Calculated properties

AgGaTe2 in I-42d, +1.5% biaxial strain in the (001) plane / DFT-PBEsol (remark: doubtful: the gap is so narrow that the bands may be inverted) / conduction-band effective mass 0.03 m0
tetragonal ordered Si$_{0.5}$Ge$_{0.5}$O$_{2}$ in #82, under +3.6% shear between [100] and [001] / HSEsol / conduction-band effective mass 0.53 m0
Cd2SeTe in P-4m2, +2% uniaxial strain along [100] / DFT (LDA) / conduction-band effective mass 0.04 m0
Li2O in Pnma, -1.5% biaxial strain in the (100) plane / GLLB-SC / conduction-band effective mass 0.84 m0
monoclinic C$_{3}$HClTe$_{3}$ in #14 / DFT (LDA) / conduction-band effective mass 1.23 m0
C10H4Br2N4S4 in P21/c, at 2 GPa / DFT (LDA) / conduction-band effective mass 1.55 m0
triclinic C$_{18}$H$_{8}$B$_{2}$N$_{4}$O$_{4}$ in #2, at 2 gigapascals / r²SCAN+rVV10 (remark: doubtful) / conduction-band effective mass 2.10 m0
tetragonal BeMnS$_{2}$ in #122 / DFT-r2SCAN (remark: doubtful: two programs disagree under PBEsol) / conduction-band effective mass 2.00 m0
triclinic C$_{7}$H$_{7}$BrN$_{2}$S in #2, at 2 gigapascals / HSEsol / conduction-band effective mass 2.19 m0
orthorhombic C$_{2}$H$_{6}$Cl$_{5}$SeTa in #36, at 2 gigapascals / HSE06+D3 (remark: doubtful) / conduction-band effective mass 3.67 m0
orthorhombic tantalum oxytribromide (TaOBr$_{3}$) in #39 / MS1 (remark: doubtful: the result may have an error that comes from the set-up or the analysis) / conduction-band effective mass 1.83 m0
Cd5ZnS5Se in Cm / DFT-r2SCAN / conduction-band effective mass 0.15 m0